{"compound": "an O vacancy with added F near the interface of Al2O3 on In-terminated InP(001)", "system": "0.1 Å into the amorphous Al2O3 from interface 1, the upper cation-terminated (001) face of InP against Al2O3", "method": "HISS", "remark": "one site in one model; shallow levels aren't counted; includes a wider rearrangement of the stack", "q (E_VBM ≤ EF ≤ E_CBM, InP) [e]": 1}